Calculated properties

DFT (r2SCAN) predicts that the 11 O atoms (those within 4 Å of the defect) at an O vacancy (charge +2; the missing O was bonded to 1 In, 1 Ga and 1 Zn; nearest metals In at 2.5 Å, Zn at 2.7 Å, Ga at 2.8 Å, Zn at 3.0 Å and In at 3.1 Å) in amorphous InGaZnO4 of low density (5.24 g/cm³) (remark: not checked against measurements; a learned potential made the glass; without the cell's charged background, about 0.2 eV higher per unit of positive charge) has a mean O 1s ΔBE (initial state, same atoms, defective minus defect-free) of 0.18 eV.
DFT (r2SCAN) predicts that the 10 non-hydroxyl O atoms (those within 4 Å of the defect) at interstitial H (charge +1; as a hydroxyl; nearest metals Zn at 2.5 Å, Zn at 2.6 Å, In at 2.7 Å, In at 3.0 Å and Zn at 3.3 Å) in amorphous In-Ga-Zn oxide (In:Ga:Zn = 5:1:6) (remark: not checked against measurements; a learned potential made the glass; without the cell's charged background, about 0.2 eV higher per unit of positive charge) has a mean O 1s ΔBE (initial state, same atoms, defective minus defect-free) of 0.01 eV.
DFT (r2SCAN) predicts that the 13 O atoms (those within 4 Å of the defect) at an O vacancy holding one H (charge -1; as H on metal; the missing O was bonded to 3 In; nearest metals In at 2.1 Å, In at 2.1 Å, In at 2.2 Å, Ga at 3.3 Å and In at 3.3 Å) in non-crystalline In–Ga–Zn oxide with [In]:[Ga]:[Zn] = 2:1:2 (remark: not checked against measurements; a learned potential made the glass; metals trap two of the electrons, and in HSE06 such forms are almost never as stable as charge +1; without the cell's charged background, about 0.2 eV higher per unit of positive charge) has a mean O 1s ΔBE (initial state, same atoms, defective minus defect-free) of -0.15 eV.
DFT (r2SCAN) predicts that the 13 O atoms (those within 4 Å of the defect) at an O vacancy (charge +2; the missing O was bonded to 2 In and 2 Zn; nearest metals Zn at 1.8 Å, Zn at 2.1 Å, In at 2.3 Å, In at 2.7 Å and Ga at 3.3 Å) in amorphous In-Ga-Zn oxide (In:Ga:Zn = 2:1:1) (remark: not checked against measurements; a learned potential made the glass; includes a lasting rearrangement of the glass; without the cell's charged background, about 0.2 eV higher per unit of positive charge) has a mean O 1s ΔBE (initial state, same atoms, defective minus defect-free) of 0.01 eV.